1. Hf2TiNi3PdAs4 (Pm): r2SCAN meta-GGA single-crystal elastic constant C11 214 GPa, single-crystal elastic constant C12 105 GPa, single-crystal elastic constant C13 93.0 GPa, single-crystal elastic constant C22 226 GPa, single-crystal elastic constant C23 107 GPa, single-crystal elastic constant C33 264 GPa
2. orthorhombic Ga1 Ti3 Zn2 (Cmmm, No. 65): r2SCAN meta-GGA cell volume per atom 15.5 Å³/atom
3. hexagonal Al5 Ba3 Sn1 Sr2 (P-6m2, No. 187): r2SCAN meta-GGA plasma frequency 2.17 eV, Fermi velocity vF (rms) 4.32 ×10⁵ m/s, product of electrical resistivity ρ and carrier mean free path λ 48.1 ×10⁻¹⁶ Ω m², lowest plasma frequency ωp 1.90 eV, largest principal plasma frequency 2.29 eV, resistivity × MFP along the best axis 42.1 ×10⁻¹⁶ Ω m²
4. Tl2SrUSe4 (P2/m): r2SCAN+rVV10 cell volume per atom 30.6 Å³/atom
5. orthorhombic Fe1 Rh2 V3 (Cmmm, No. 65): r2SCAN meta-GGA EFG Vzz (Fe) -0.34 ×10²¹ V/m², asymmetry parameter η of the Fe EFG tensor 0.39
6. rhombohedral Be2 F8 Rb1 V1 (R-3, No. 148): r2SCAN+U unsigned quadrupole coupling constant (QCC) of Be 0.526 MHz, highest ν_NQR(Be) 0.263 MHz, EFG Vzz (V) 8.14 ×10²¹ V/m², asymmetry parameter η of the V EFG tensor 0.00, unsigned quadrupole coupling constant (QCC) of V 10.2 MHz, highest ν_NQR(V) 2.19 MHz
7. orthorhombic Nb1 Ti5 (Cmmm, No. 65): r2SCAN meta-GGA Ti-3d N(EF) per eV per Ti atom 1.01, Nb-4d N(EF) per eV per Nb atom 1.05
8. rhombohedral Au4 Cs1 K3 (R-3m, No. 166): r2SCAN meta-GGA CBM effective mass 0.27 mₑ
9. tetragonal Ir1 Li1 Pu1 (P4/nmm, No. 129): r2SCAN meta-GGA avg. Bader vol. (Li) 3.6 Å³, avg. Bader vol. (Pu) 21.7 Å³, avg. Bader vol. (Ir) 32.0 Å³
10. Y3MgIn3Te8 (R-3m): r2SCAN+rVV10 plasma frequency 2.15 eV, Fermi velocity vF (rms) 3.55 ×10⁵ m/s, product of electrical resistivity ρ and carrier mean free path λ 41.6 ×10⁻¹⁶ Ω m², lowest plasma frequency ωp 2.01 eV, largest principal plasma frequency 2.41 eV, resistivity × MFP along the best axis 36.8 ×10⁻¹⁶ Ω m²
11. tetragonal Cu1 Mn1 O6 Ta1 (P42nm, No. 102): HSE06 hybrid DFT calculated minimum direct band gap 1.87 eV, calculated band gap with SOC 1.86 eV
12. Sc2TiO5 (Cmc21): r2SCAN meta-GGA bulk modulus divided by modulus of rigidity 2.42, longitudinal speed of sound 8.60 km/s, transverse elastic wave velocity vt 4.44 km/s, average elastic wave velocity vm 4.97 km/s, Debye temperature 638 K, minimum lattice thermal conductivity 1.8 W/mK
13. hexagonal Ge3 Sc2 Y3 (P63/mcm, No. 193): r2SCAN meta-GGA ρλ along the worst axis 48.1 ×10⁻¹⁶ Ω m², charge-current spin polarization Pj 60 %
14. TiW (Cmmm): r2SCAN meta-GGA (remark: metallic, and in good metals electrons carry most of the heat) carrier thermal conductivity LσT at 300 K calculated with PBEsol 38 W/mK, bulk modulus divided by modulus of rigidity 3.63, longitudinal speed of sound 4.76 km/s, transverse elastic wave velocity vt 2.14 km/s, average elastic wave velocity vm 2.41 km/s, Debye temperature 285 K, minimum lattice thermal conductivity 0.79 W/mK
15. hexagonal Ba1 Bi1 (P63/mmc, No. 194): r2SCAN+rVV10 shear modulus G 16.0 GPa, elastic modulus (E) 40.8 GPa, Poisson ratio 0.28, ρ 6.45 g/cm3, inverse volume compressibility 30.3 GPa, universal elastic anisotropy (AU) 0.58
16. orthorhombic Ga1 In1 Mn1 O4 (Imma, No. 74): r2SCAN+U gallium 4s occupation number per atom 0.5, centre of gravity of the occupied Ga 4s states with respect to the top of the valence band -7.21 eV, gallium 4p occupation number per atom 0.8, centre of gravity of the occupied Ga 4p states with respect to the top of the valence band -5.01 eV, oxygen 2p occupation number per atom 5.0, centre of gravity of the occupied O 2p states with respect to the top of the valence band -3.98 eV